First-principles data

ruthenium diffusion along the Σ11 (113)[1-10] symmetric tilt grain boundary in face-centered cubic iridium by r²SCAN (remark: this method missed its lab check) -> energy penalty for substitutional occupancy by Ru relative to its most stable state there 0.00 eV, energy difference between the substitutional Ru–vacancy pair on Ir sites and the most stable state of Ru there 1.44 eV